1. solid Zn(C8H14NO)2 (C8H14NO has SMILES CC([O-])=CC(C)=NC(C)C), molecular crystal, space group Iba2, 4 formula units per primitive cell: r²SCAN-D4//rev-vdW-DF2 (remark: the same calculation in rev-vdW-DF2 missed its lab check on differences between like compounds) sublimation energy at 0 K without ZPE 128.7 kJ/mol, solid-to-gas enthalpy change at 298 K 123.7 kJ/mol, van der Waals (D4) contribution to the static-lattice sublimation energy 78.0 kJ/mol
2. reaction step from Al(CH<sub>3</sub>)<sub>3</sub>Cl* and MoCl<sub>4</sub>* to Al(CH<sub>3</sub>)<sub>2</sub>Cl* and Mo(CH<sub>3</sub>)Cl<sub>4</sub>* on the Mo(111) facet: r²SCAN+rVV10//rev-vdW-DF2 (remark: the same calculation in rev-vdW-DF2 missed its lab check; the path may rise further; the barrier may be far too high, as the path may not begin at the reactant's lowest pose; only an estimate, as no saddle converged; further bonds break past the saddle) activation energy E<sub>a</sub> (reference: reactants adsorbed separately) 0.58 eV